DFT results

[DFT-r2SCAN] La2 Ni1 (space group C2/m, no. 12): La 5d projected DOS at the Fermi level (states/eV per La atom) = 0.92, La 4f projected DOS at the Fermi level (states/eV per La atom) = 0.097, Ni 3d projected DOS at the Fermi level (states/eV per Ni atom) = 0.31
[DFT-r2SCAN] Ga3 Hf1 Pt4 Sr2 (space group P-4m2, no. 115): Sr 4d projected DOS at the Fermi level (states/eV per Sr atom) = 0.49, Hf 5d projected DOS at the Fermi level (states/eV per Hf atom) = 1.12, Pt 5d projected DOS at the Fermi level (states/eV per Pt atom) = 0.46, Ga 4s projected DOS at the Fermi level (states/eV per Ga atom) = 0.045, Ga 4p projected DOS at the Fermi level (states/eV per Ga atom) = 0.60
[DFT-r2SCAN] Ca1 Ni2 Zn3 (space group P6/mmm, no. 191): Ca 3d projected DOS at the Fermi level (states/eV per Ca atom) = 0.44, Ni 3d projected DOS at the Fermi level (states/eV per Ni atom) = 0.48, Zn 3d projected DOS at the Fermi level (states/eV per Zn atom) = 0.011
[DFT-r2SCAN] MgCu5Ga7 (space group Imm2): Cu 3d projected DOS at the Fermi level (states/eV per Cu atom) = 0.088, Ga 4s projected DOS at the Fermi level (states/eV per Ga atom) = 0.089, Ga 4p projected DOS at the Fermi level (states/eV per Ga atom) = 0.25
[DFT-r2SCAN] Al1 Mg2 Pd5 (space group Pbam, no. 55): Pd 4d projected DOS at the Fermi level (states/eV per Pd atom) = 0.12, Al 3p projected DOS at the Fermi level (states/eV per Al atom) = 0.38
[DFT-r2SCAN] Cu1 La1 Pt2 Ti1 (space group I-4m2, no. 119): La 5d projected DOS at the Fermi level (states/eV per La atom) = 0.82, La 4f projected DOS at the Fermi level (states/eV per La atom) = 0.10, Ti 3d projected DOS at the Fermi level (states/eV per Ti atom) = 1.67, Pt 5d projected DOS at the Fermi level (states/eV per Pt atom) = 0.20, Cu 3d projected DOS at the Fermi level (states/eV per Cu atom) = 0.10
[r2SCAN+rVV10] Hf1 Te6 Tl2 U2 (space group C2/m, no. 12): Te 5p projected DOS at the Fermi level (states/eV per Te atom) = 0.013
[r2SCAN+U] Ba10MnRu4O20 (space group I4/mmm): Ba 5d projected DOS at the Fermi level (states/eV per Ba atom) = 0.047, Mn 3d projected DOS at the Fermi level (states/eV per Mn atom) = 0.16, Ru 4d projected DOS at the Fermi level (states/eV per Ru atom) = 1.68, O 2p projected DOS at the Fermi level (states/eV per O atom) = 0.17